CdPo (F-43m) | HSE06 | calculated band gap: 0.21 eV
MnFeGe (Pnma), Si substituting for Ge, 25% Si | LDA | density of electronic states g(E) within roughly 0.4 eV on either side of the Fermi level: 0.546 states/eV per atom | spin polarization near the Fermi level: -49.86 % | total magnetization of the cell: 19.56 μ_B | largest on-site spin moment: 3.127 μ_B
AsAuC2Ta4 (P-6m2) | PET-OMat-S (machine-learned potential) | shear modulus (VRH average): 97.70 GPa | aggregate Young's modulus Y (VRH): 253.1 GPa | single-crystal elastic constant C11: 320.0 GPa | single-crystal elastic constant C12: 121.7 GPa | single-crystal elastic constant C13: 161.0 GPa | single-crystal elastic constant C33: 331.9 GPa
CdZn2STe2 (I-4m2) | Stillinger-Weber (force field) | mean atomic volume: 26.9 Å3/atom
Ba2Nb4O15Sr3 (P3m1) | PBEsol | conduction-band effective mass: 0.80 m₀
ordered Ag3TeSe3Br0.5Cl0.5 (R3m) | DSH | calculated band gap: 2.12 eV
ordered CuGaSe0.5Te1.5 (Cm) | PBEsol | E_form: -0.26 eV atom⁻¹
Cl2NbSe2 (P-1), 2D form, number of layers: 1 | vdW-DF3-opt1 | E_vac − E_VBM: 5.45 eV
ordered Hg0.75Zn0.25S (P-43m), Sb_Zn center, site fraction 1/4 | r²SCAN+rVV10 (remark: doubtful: it includes the strain energy of another functional's geometry) | substitution energy: 2.97 eV
O6PtRa2Sr(110) (Fm-3m), 6.1 Å thick layer | r²SCAN | surface energy: 0.97 J/m2
Mo2ReS8Zr (Pmm2), Bi_Mo center (site 2 of 2), site fraction 1/4 | HSE06+D3(BJ) | substitution energy: 4.61 eV
h-BLiMnO3, V_O^× center (site 3 of 3), 36-atom supercell, referenced to the pure elements | r²SCAN+rVV10 (remark: not the ground state) | formation energy: 6.44 eV
AlSiP3 (Pnma), (001) surface, 6.1 Å film | WC | calculated band gap: 1.23 eV
Au8Ge(110) (I4/mmm), 6.2 Å thick layer | r²SCAN+SOC (remark: doubtful: it includes the strain energy of another functional's geometry) | surface energy: 1.05 J/m2
YNiCuSi2 (I-4m2), neutral Cu interstitial, 25-atom cell, from the pure elements | r²SCAN | formation energy: 2.93 eV
Au2MoNi(110) (P4mm), 5.8 Å thick layer | PBEsol | surface energy: 1.95 J/m2
CoPd8 (I4/mmm), V_Pd^× center (next to 1 Co and 11 Pd), 27-atom supercell | r²SCAN | density of electronic states g(E) within roughly 0.4 eV on either side of the Fermi level: 1.067 states/eV per atom | spin polarization near the Fermi level: -29.56 % | largest on-site spin moment: 2.390 μ_B
Mn2FeCo (I-4m2) | BEEF-vdW (remark: doubtful) | density of electronic states g(E) within roughly 0.4 eV on either side of the Fermi level: 1.453 states/eV per atom | spin polarization near the Fermi level: 4.46 % | largest on-site spin moment: 1.502 μ_B
SnPtS3Se (Cm), sheet, 2 layers | r²SCAN+D3(BJ) (remark: doubtful) | electron affinity (EA): 4.91 eV
KAuI4 (P21/c), (001) surface, 13.5 Å film | HSE06 | surface energy: 0.08 J/m2
ordered ZnS0.125Se0.125Te0.75 (Pmm2) | r²SCAN+D3(BJ) | calculated widest band gap in the vicinity of the Fermi level: 1.540 eV | calculated energy separation between the highest filled and lowest empty states: 1.540 eV
VOF (P41212), (100) surface, 9.2 Å film | PBEsol | net spin moment: 0.67 μB/atom
kesterite-type Cu2S4SnZn, Au_Sn center, site fraction 1/4 | PET-MAD-S 1.6 (machine-learned potential) | substitution energy: 2.20 eV
Ir2Si2Tb(100) (I4/mmm), 8.1 Å thick layer | r²SCAN | net spin moment: 1.23 μB/atom